Simulation summary

AlBC in P-6m2, #187 by r2SCAN => electronic DOS in a window of about ±0.2 eV centered on the Fermi energy 0.161 states/eV per atom, mean Fermi velocity ⟨v_F⟩ 10.78 10⁵ m/s
BMn3 in Cmcm, #63 by PBEsol (remark: doubtful) => electronic DOS in a window of about ±0.2 eV centered on the Fermi energy 1.122 states/eV per atom
Pd4Pt2Si3 in Amm2 by PBEsol => electronic DOS in a window of about ±0.2 eV centered on the Fermi energy 0.190 states/eV per atom
Pd2Sb2Sr in I4/mmm, #139, on the lattice of SrPd2As2 by r2SCAN => electronic DOS in a window of about ±0.2 eV centered on the Fermi energy 0.308 states/eV per atom
Sr2TiNbO6 in P4/mmm by SCAN (remark: doubtful: the k-mesh, or the interpolation on it, may be too coarse) => electronic DOS in a window of about ±0.2 eV centered on the Fermi energy 0.192 states/eV per atom
AsTl in Pm-3m, #221 by LDA => electronic DOS in a window of about ±0.2 eV centered on the Fermi energy 0.599 states/eV per atom
BiIn2Sb in P4mm, #99 by PBE+D3(BJ) (remark: doubtful) => electronic DOS in a window of about ±0.2 eV centered on the Fermi energy 0.327 states/eV per atom
MoRu2 in Fd-3m, #227 by PBE => electronic DOS in a window of about ±0.2 eV centered on the Fermi energy 1.412 states/eV per atom
BaBiPd2Sb in Pmm2, #25 by r2SCAN => electronic DOS in a window of about ±0.2 eV centered on the Fermi energy 0.515 states/eV per atom
AsCd3Sb in Cmme, #67, at 4.5 GPa by PBEsol => electronic DOS in a window of about ±0.2 eV centered on the Fermi energy 0.283 states/eV per atom
Ge2Ni3PtSi2 in Pm, #6, +3.6% biaxial strain in the (100) plane by PBEsol => electronic DOS in a window of about ±0.2 eV centered on the Fermi energy 0.376 states/eV per atom, strain energy 20.85 meV/atom, ⟨σ_∥⟩ (tension positive) 5.849 GPa
half-Heusler ErNiSb, -2.25% biaxial strain in the (001) plane by RPBE (remark: doubtful) => electronic DOS in a window of about ±0.2 eV centered on the Fermi energy 1.848 states/eV per atom, spin polarization around the Fermi energy -92.86 %